{"formula": "acid dissociation [Sr(C2HO4)(H2O)6]⁺ ⇌ [Sr(C2O4)(H2O)6] + H⁺ in water", "case": "ligand, in any protonation state: oxalate", "xc": "ωB97M-V/SMD//B3LYP-D4 with no outer waters and a literature proton hydration energy", "remark": "this method missed its lab check; the method's mean absolute error on like measurements is 4.1 log units", "ionisation constant pKa at 25 °C": 3.5, "standard Gibbs free energy of reaction at 25 °C [kJ/mol]": 19.8}
{"formula": "dissociation equilibrium [Ce(C4H4O6)(H2O)6]²⁺ ⇄ H⁺ + [Ce(C4H4O6)(OH)(H2O)4]⁺ + H2O in aqueous medium", "case": "ligand, in any protonation state: L-tartrate", "xc": "ωB97M-V/C-PCM//B3LYP-D4 with no outer waters and a literature proton hydration energy", "remark": "the same calculation in ωB97M-V/SMD missed its lab check", "ionisation constant pKa at 25 °C": -8.3}
{"formula": "[Co(H3SiO4)(H2O)5]²⁺(aq) ⇌ [Co(H3SiO4)(OH)(H2O)4]⁺(aq) + H⁺(aq)", "case": "ligand, in any protonation state: silicate", "xc": "PBE0-D3(BJ)/SMD//B3LYP-D4 with 12 explicit outer waters", "remark": "the same calculation in ωB97M-V/SMD missed its lab check; the method's mean absolute error on like measurements is 2.2 log units", "ionisation constant pKa at 25 °C": 3.7}
{"formula": "acid dissociation [Cr(C3H2O4)(H2O)4]⁺ ⇌ [Cr(C3H2O4)(OH)(H2O)3] + H⁺ in water", "case": "ligand, in any protonation state: malonate", "xc": "PBE0-D3(BJ)/SMD//B3LYP-D4 with 12 explicit outer waters", "remark": "the same calculation in ωB97M-V/SMD missed its lab check; the method's mean absolute error on like measurements is 2.2 log units", "ionisation constant pKa at 25 °C": 6.6}
{"formula": "reaction [Ru(C3H4N2)2(H2O)4]³⁺ ⇌ [Ru(C3H4N2)2(OH)(H2O)3]²⁺ + H⁺ in aqueous solution", "case": "ligand, in any protonation state: imidazole", "xc": "r²SCAN-D4/SMD//B3LYP-D4 with no outer waters and a literature proton hydration energy", "remark": "the same calculation in ωB97M-V/SMD missed its lab check; the method's mean absolute error on like measurements is 4.0 log units", "ionisation constant pKa at 25 °C": -6.3}
{"formula": "[Co(NO3)(H2O)5]²⁺(aq) ⇌ [Co(NO3)(OH)(H2O)4]⁺(aq) + H⁺(aq)", "case": "ligand, in any protonation state: nitrate", "xc": "PBE0-D3(BJ)/SMD//B3LYP-D4 with 12 explicit outer waters", "remark": "the same calculation in ωB97M-V/SMD missed its lab check; the method's mean absolute error on like measurements is 2.2 log units", "ionisation constant pKa at 25 °C": 3.5}
{"formula": "the aqueous equilibrium [La(C2H3O2)(H2O)8]²⁺ ⇌ [La(C2H3O2)(OH)(H2O)7]⁺ + H⁺", "case": "ligand, in any protonation state: acetate", "xc": "LC-ωPBE-D3(BJ)/SMD//B3LYP-D4 with no outer waters and a literature proton hydration energy", "remark": "the same calculation in ωB97M-V/SMD missed its lab check; the method's mean absolute error on like measurements is 4.1 log units", "ionisation constant pKa at 25 °C": 14.3}
{"formula": "[Pt(C3H4N2)(H2O)3]²⁺(aq) ⇌ [Pt(C3H4N2)(OH)(H2O)2]⁺(aq) + H⁺(aq)", "case": "ligand, in any protonation state: imidazole", "xc": "ωB97M-V/C-PCM//B3LYP-D4 with no outer waters and a literature proton hydration energy", "remark": "the same calculation in ωB97M-V/SMD missed its lab check", "ionisation constant pKa at 25 °C": -5.6}
{"formula": "reaction [Te(C3H2O4)(OH)5]⁻(aq) ⇌ [TeO(C3H2O4)(OH)4]²⁻(aq) + H⁺(aq)", "case": "ligand, in any protonation state: malonate", "xc": "LC-ωPBE-D3(BJ)/SMD//B3LYP-D4 with no outer waters and a literature proton hydration energy", "remark": "the same calculation in ωB97M-V/SMD missed its lab check; the method's mean absolute error on like measurements is 4.1 log units", "ionisation constant pKa at 25 °C": 10.0}
{"formula": "deprotonation of [MoOF(OH)2(H2O)2] to [MoOF(OH)3(H2O)]⁻ and H⁺ in aqueous solution", "xc": "LC-ωPBE-D3(BJ)/SMD//B3LYP-D4 with no outer waters and a literature proton hydration energy", "remark": "the same calculation in ωB97M-V/SMD missed its lab check; the method's mean absolute error on like measurements is 4.1 log units", "ionisation constant pKa at 25 °C": 4.8}
{"formula": "formation of [Ba(C2O4)(OH)(H2O)6]⁻ from aqueous [Ba(C2O4)(H2O)8] with release of H2O and H⁺", "case": "ligand, in any protonation state: oxalate", "xc": "ωB97M-V/SMD//B3LYP-D4 with no outer waters and a literature proton hydration energy", "remark": "this method missed its lab check; the method's mean absolute error on like measurements is 4.1 log units", "ionisation constant pKa at 25 °C": 16.0, "standard Gibbs free energy of reaction at 25 °C [kJ/mol]": 91.5}